First-principles data

MgZn3O4 [Pmc2_1], N atom occupying an O lattice site (site 3 of 4), substituted fraction x = 1/16
functional: LDA
net magnetic moment of the simulation cell (spin only): 1 μB
largest on-site spin moment: 0.615 μB

monazite-type LaAsO4 [P21/c], neutral As vacancy, 24-atom cell
functional: r2SCAN+D3(BJ)-ATM
net magnetic moment of the simulation cell (spin only): 1 μB
largest on-site spin moment: 0.313 μB

SnSi2Ge3 [P21], Nb substituting for Sn, 1 in 4
functional: r²SCAN
net magnetic moment of the simulation cell (spin only): 1 μB
largest on-site spin moment: 0.728 μB

Be3ZnTe4 [P-43m], B atom occupying a Be lattice site, 8.33% B doping
functional: HSE06
net magnetic moment of the simulation cell (spin only): 1 μB
largest on-site spin moment: 0.228 μB

Mg2CdS2Se [Cmc2_1], Sb atom occupying a Mg lattice site, substituted fraction x = 1/12
functional: PBEsol+SOC
net magnetic moment of the simulation cell (spin only): 0.989 μB
largest on-site spin moment: 0.268 μB
largest absolute orbital contribution to an atom's magnetic moment: 0.037 μB

delafossite LaCuO2 [R-3m], Eu atom occupying a La lattice site, substituted fraction x = 1/8
functional: r²SCAN
net magnetic moment of the simulation cell (spin only): 6 μB
largest on-site spin moment: 6.177 μB

Li2SnI4 [P-1], Bi atom occupying a Sn lattice site, substituted fraction x = 1/5
functional: r²SCAN
net magnetic moment of the simulation cell (spin only): 1 μB
largest on-site spin moment: 0.541 μB

CsRbCd2P2 [P-3m1], neutral Cd-on-P antisite defect, 24-atom simulation cell
functional: LDA
remark: doubtful: the moment doesn't fit the electron count, so bands are partly filled on this k-mesh
net magnetic moment of the simulation cell (spin only): 0.586 μB
largest on-site spin moment: 0.038 μB